amorphous zinc germanium tungsten oxide (Zn0.52Ge0.3W0.18O1.66) by r2SCAN with HSE06's shift (remark: a learned potential made the glass) -> theoretical Tauc gap energy ET 4.10 eV, n at 633 nm 1.898
amorphous Sn71Ga15In14 oxide by r²SCAN (remark: a learned potential made the glass) -> dielectric constant κ (static) 14.1
Fe-B-C-Mo metallic glass (17 at.% B, 9 at.% C and 8 at.% Mo, balance Fe) by r²SCAN (remark: a learned potential made the glass) -> material density 7.503 g/cm3, average coordination number 11.7, average bond length 2.460 Å, formation energy per atom 0.109 eV per atom
a-SiON (40.4 at.% Si, 17.3 at.% O and 42.3 at.% N) by r2SCAN+rVV10 (remark: a learned potential made the glass) -> material density 2.896 g/cm3, E 201 GPa, mean number of nearest neighbours around a cation 4.01, average bond length 1.717 Å, formation energy per atom -1.52 eV per atom
a-SiAlON (26.2 at.% Si, 15.4 at.% Al, 24.6 at.% O and 33.9 at.% N) by r²SCAN (remark: a learned potential made the glass) -> dielectric constant κ (static) 8.37
amorphous Si91Al9 oxynitride with 48% N by r2SCAN with HSE06's shift (remark: a learned potential made the glass) -> theoretical Tauc gap energy ET 4.85 eV, n at 633 nm 1.760
amorphous titanium lead oxide (Ti0.92Pb0.08O1.92) by r²SCAN (remark: a learned potential made the glass) -> dielectric constant κ (static) 34.2
a-Te-Ge-S (33 at.% Ge and 26 at.% S, balance Te) by r2SCAN with HSE06's shift (remark: a learned potential made the glass) -> n at 1550 nm 3.284